* Sc2Nb3V2Mn8 [I-4]: r2SCAN theoretical bandgap energy 0.00 eV
* YMgAsS [P3m1]: r2SCAN+rVV10 theoretical bandgap energy 1.62 eV
* NbAsO$_3$ [No. 2]: r2SCAN+rVV10 theoretical bandgap energy 0.31 eV
* Sr$_3$RhO$_5$ [No. 26]: r2SCAN theoretical bandgap energy 0.28 eV